Calculated properties

zinc-blende Ge0.5Si0.5, Ge-site Li by HSE06 hybrid DFT -> closest lithium–germanium distance, charge state -2 2.52 Å, distance of the Li atom from the lattice site, charge -2 2.22 Å, closest lithium–germanium distance, charge state -3 2.54 Å, distance of the Li atom from the lattice site, charge -3 2.19 Å